Simulation summary

Within rev-vdW-DF2, the C in-diffusion saddle point for the mixed Al–Ru termination of RuAl(110) (1.3 C atoms/nm², between its most stable site on the surface and that up to 2.15 Å deep) is found to have a largest host-lattice atomic displacement u_max of 1.13 Å and an E_strain(host) of 1.62 eV.
the transition state for N diffusion into the ferromagnetic Ni(111) surface (2.1 N atoms/nm², between its most stable site on the surface and that up to 2.15 Å deep) was studied in rev-vdW-DF2, where its largest host-lattice atomic displacement u_max equals 0.88 Å and its E_strain(host) equals 1.39 eV.
Within rev-vdW-DF2, the transition state for diffusion of C into the Si/Ti-terminated C54-TiSi2(131) surface (axes a < b < c, 1.4 C atoms/nm², between its most stable site up to 2.15 Å deep and that 2.15 to 4.3 Å deep) is found to have a largest host-lattice atomic displacement u_max of 1.27 Å and an E_strain(host) of 1.59 eV.
Within rev-vdW-DF2, subsurface C_i below TiN(100) (1.4 C atoms/nm², most stable site up to 2.15 Å deep) (remark: a host atom moved far off its site) is found to have a largest host-lattice atomic displacement u_max of 1.49 Å and an E_strain(host) of 3.24 eV.
Within rev-vdW-DF2, atomic F on the N-terminated ε-TaN(10-11) surface (1.2 F atoms/nm², most stable site) is found to have a largest host-lattice atomic displacement u_max of 0.15 Å and an E_strain(host) of 0.26 eV.
Within rev-vdW-DF2, Ru(0001) with F at the transition state for inward diffusion (the most weakly bound atom of an adsorbed layer of 5.2 F atoms/nm² (3 per cell), with the others left on the surface, between its most stable site on the surface and that 2.15 to 4.3 Å deep) (remark: the saddle leads to a state with a displaced host atom; the saddle leads to a state with another adatom moved) is found to have a maximal host-lattice displacement u_max produced jointly by all F atoms in the cell of 1.00 Å and a F-induced host strain energy (supercell total for all F atoms) of 5.59 eV.